With r²SCAN, we obtain for Pd7Al3 (space group C2/m) (-0.8% (010) biaxial strain) a density of electronic states g(E) within roughly 0.2 eV on either side of the Fermi level of 0.288 states/eV per atom, a ΔE vs. the undeformed cell of 1.279 meV per atom and a mean in-plane normal stress in the tension-positive convention of -1.695 GPa.